Computed values

crystal; symmetry; case; theory; result
monoclinic Li3TaO4; P2/c; neutral vacant lithium site (site 1 of 6), 48-atom cell; DD-RSH-CAM; "theoretical energy gap between occupied and unoccupied states 4.066 eV; total spin moment ms of the cell 1 μB; max. atomic spin moment ms 0.803 μB"
tetragonal MgAl2Se4; I-4; neutral vacant aluminum site (site 1 of 2), 35-atom cell; DD-r2SCANH; "theoretical energy gap between occupied and unoccupied states 1.469 eV; total spin moment ms of the cell 1 μB; max. atomic spin moment ms 0.290 μB"
Al2SiO5; Pnnm; C substituting for O (site 4 of 4), 1 in 20; RS-DDH; theoretical energy gap between occupied and unoccupied states 4.369 eV
trigonal Ga8P5As3; P3m1; neutral phosphorus-on-gallium antisite (site 3 of 8), 48-atom cell; DD-PBE0; theoretical energy gap between occupied and unoccupied states 0.573 eV